{"formula": "polar orthorhombic (Pca21) HfO2 with Ce on 6.25% of the cation sites", "case": "(111) film, -3% biaxial strain, Hf30Ce2O64 SQS cell, single domain, axis 1 = long axis, axis 3 ∥ P (fluorite reference)", "xc": "r²SCAN", "remark": "not checked against measurements", "effective d33 of a film clamped by its substrate, along the film normal [pm/V]": -4.56}
{"formula": "Y-substituted wurtzite Al0.67Sc0.33N (8.33% cation-site substitution)", "case": "(0001) monodomain film, in-plane biaxial strain +3%, a single quasi-random Al28Sc16Y4N48 configuration", "xc": "GGA-PBEsol", "remark": "the same calculation in r2SCAN+rVV10 missed its lab check; functionals disagree widely", "effective d33 of a film clamped by its substrate, along the film normal [pm/V]": 40.49}